First-principles data

r²SCAN gives Zn2SnO4 (P4122):Mo_Sn 12.5%, 1.5×10²¹ cm⁻³ (periodic array of neutral dopants, at the undoped r2SCAN lattice, no spin-orbit coupling) (remark: not checked against measurements) a calculated mean energy of the majority-spin impurity band in the gap (above the valence band edge) of 1.79 eV, a calculated bottom of the majority-spin impurity band in the gap (above the valence band edge) of 1.68 eV, a calculated top of the majority-spin impurity band in the gap (above the valence band edge) of 1.89 eV, a filling of the majority-spin impurity band in the gap of 100 %, a share on Mo of the majority-spin impurity band in the gap of 73 % and a share on Mo's neighbors of the majority-spin impurity band in the gap of 16 %. HSE06 on r2SCAN geometries gives ZnO (space group P63mc) doped with 1.2×10²¹ cm⁻³ Tl (2.78% of the Zn sublattice) (periodic array of neutral dopants, at the undoped r2SCAN lattice, no spin-orbit coupling) (remark: not checked against measurements; its carriers are neither clearly free nor bound) a calculated mean energy of the majority-spin impurity band in the gap (above the valence band edge) of 2.12 eV, a calculated bottom of the majority-spin impurity band in the gap (above the valence band edge) of 1.62 eV, a calculated top of the majority-spin impurity band in the gap (above the valence band edge) of 2.22 eV, a filling of the majority-spin impurity band in the gap of 100 %, a share on Tl of the majority-spin impurity band in the gap of 34 % and a share on Tl's neighbors of the majority-spin impurity band in the gap of 42 %. r²SCAN predicts that Zn2SnO4 (P4122):Mo_Zn 6.25%, 1.5×10²¹ cm⁻³ (periodic array of neutral dopants, site beside 6 O, at the undoped r2SCAN lattice, no spin-orbit coupling) (remark: not checked against measurements) has a calculated mean energy of the majority-spin impurity band in the gap (above the valence band edge) of 1.89 eV, a calculated bottom of the majority-spin impurity band in the gap (above the valence band edge) of 1.69 eV, a calculated top of the majority-spin impurity band in the gap (above the valence band edge) of 2.04 eV, a filling of the majority-spin impurity band in the gap of 100 %, a share on Mo of the majority-spin impurity band in the gap of 78 % and a share on Mo's neighbors of the majority-spin impurity band in the gap of 13 %. LAK on r2SCAN geometries gives heavily Ti-doped α-Ga2O3 (R-3c), [Ti] = 6.5×10²⁰ cm⁻³ (1.56% of Ga sites) (periodic array of neutral dopants, at the undoped r2SCAN lattice, site symmetry 1, no spin-orbit coupling) (remark: not checked against measurements; another form is close in energy, and other methods may prefer it) a calculated mean energy of the majority-spin impurity band in the gap (above the valence band edge) of 3.83 eV, a calculated bottom of the majority-spin impurity band in the gap (above the valence band edge) of 3.82 eV, a calculated top of the majority-spin impurity band in the gap (above the valence band edge) of 3.83 eV, a filling of the majority-spin impurity band in the gap of 100 %, a share on Ti of the majority-spin impurity band in the gap of 88 % and a share on Ti's neighbors of the majority-spin impurity band in the gap of 6 %. LAK on r2SCAN geometries predicts that AlN (space group P63mc) doped with 1.3×10²¹ cm⁻³ Ge (2.78% of the Al sublattice) (periodic array of neutral dopants, at the undoped r2SCAN lattice, no spin-orbit coupling) (remark: not checked against measurements) has a calculated mean energy of the majority-spin impurity band in the gap (above the valence band edge) of 3.96 eV, a calculated bottom of the majority-spin impurity band in the gap (above the valence band edge) of 3.79 eV, a calculated top of the majority-spin impurity band in the gap (above the valence band edge) of 4.03 eV, a filling of the majority-spin impurity band in the gap of 100 %, a share on Ge of the majority-spin impurity band in the gap of 35 % and a share on Ge's neighbors of the majority-spin impurity band in the gap of 51 %. r²SCAN gives ZnSe (F-43m) with Sb on 3.12% of the Se sites (6.9×10²⁰ cm⁻³) (periodic array of neutral dopants, at the undoped r2SCAN lattice, site symmetry -43m, no spin-orbit coupling) (remark: not checked against measurements; another form is close in energy, and other methods may prefer it; its carriers are neither clearly free nor bound; the valence band edge is ill-defined) a calculated mean energy of the majority-spin impurity band in the gap (above the valence band edge) of 0.18 eV, a calculated bottom of the majority-spin impurity band in the gap (above the valence band edge) of 0.06 eV, a calculated top of the majority-spin impurity band in the gap (above the valence band edge) of 0.30 eV, a filling of the majority-spin impurity band in the gap of 99 %, a share on Sb of the majority-spin impurity band in the gap of 31 % and a share on Sb's neighbors of the majority-spin impurity band in the gap of 14 %. r²SCAN gives substitutionally Mo-doped MgZnO2 (Pmc21), Mo_Mg on 3.12% of the Mg sites, 6.6×10²⁰ cm⁻³ (ordered alloy, periodic array of neutral dopants, at the undoped r2SCAN lattice, site symmetry 1, no spin-orbit coupling) (remark: not checked against measurements; another form is close in energy, and other methods may prefer it) a calculated mean energy of the majority-spin impurity band in the gap (above the valence band edge) of 1.67 eV, a calculated bottom of the majority-spin impurity band in the gap (above the valence band edge) of 1.56 eV, a calculated top of the majority-spin impurity band in the gap (above the valence band edge) of 1.79 eV, a filling of the majority-spin impurity band in the gap of 100 %, a share on Mo of the majority-spin impurity band in the gap of 76 % and a share on Mo's neighbors of the majority-spin impurity band in the gap of 16 %. LAK on r2SCAN geometries gives AlN (space group P63mc) doped with 3.0×10²¹ cm⁻³ Sn (6.25% of the Al sublattice) (periodic array of neutral dopants, at the undoped r2SCAN lattice, no spin-orbit coupling) (remark: not checked against measurements) a calculated mean energy of the majority-spin impurity band in the gap (above the valence band edge) of 3.88 eV, a calculated bottom of the majority-spin impurity band in the gap (above the valence band edge) of 3.28 eV, a calculated top of the majority-spin impurity band in the gap (above the valence band edge) of 4.15 eV, a filling of the majority-spin impurity band in the gap of 100 %, a share on Sn of the majority-spin impurity band in the gap of 32 % and a share on Sn's neighbors of the majority-spin impurity band in the gap of 54 %. r²SCAN gives α-phase Ga2O3 (space group R-3c) with 3.12% of the Ga atoms replaced by Mo (1.3×10²¹ cm⁻³) (periodic array of neutral dopants, at the undoped r2SCAN lattice, no spin-orbit coupling) (remark: not checked against measurements) a calculated mean energy of the majority-spin impurity band in the gap (above the valence band edge) of 2.80 eV, a calculated bottom of the majority-spin impurity band in the gap (above the valence band edge) of 2.75 eV, a calculated top of the majority-spin impurity band in the gap (above the valence band edge) of 2.88 eV, a filling of the majority-spin impurity band in the gap of 100 %, a share on Mo of the majority-spin impurity band in the gap of 79 % and a share on Mo's neighbors of the majority-spin impurity band in the gap of 13 %. HSE06 on r2SCAN geometries predicts that Zn2SnO4 (P4122) with Ti on 6.25% of the Zn sites (1.5×10²¹ cm⁻³) (periodic array of neutral dopants, site beside 6 O, at the undoped r2SCAN lattice, site symmetry 2, no spin-orbit coupling) (remark: not checked against measurements) has a calculated mean energy of the majority-spin impurity band in the gap (above the valence band edge) of 2.53 eV, a calculated bottom of the majority-spin impurity band in the gap (above the valence band edge) of 2.51 eV, a calculated top of the majority-spin impurity band in the gap (above the valence band edge) of 2.54 eV, a filling of the majority-spin impurity band in the gap of 100 %, a share on Ti of the majority-spin impurity band in the gap of 86 % and a share on Ti's neighbors of the majority-spin impurity band in the gap of 7 %. r²SCAN gives rutile GeO2 (P42/mnm) with a 6.25% W fraction on the Ge sublattice (2.2×10²¹ cm⁻³) (periodic array of neutral dopants, at the undoped r2SCAN lattice, site symmetry mmm, no spin-orbit coupling) (remark: not checked against measurements; another form is close in energy, and other methods may prefer it; dopant states pin the Fermi level, so the carrier count is an estimate) a calculated mean energy of the majority-spin impurity band in the gap (above the valence band edge) of 1.76 eV, a calculated bottom of the majority-spin impurity band in the gap (above the valence band edge) of 1.64 eV, a calculated top of the majority-spin impurity band in the gap (above the valence band edge) of 1.84 eV, a filling of the majority-spin impurity band in the gap of 100 %, a share on W of the majority-spin impurity band in the gap of 77 % and a share on W's neighbors of the majority-spin impurity band in the gap of 6 %.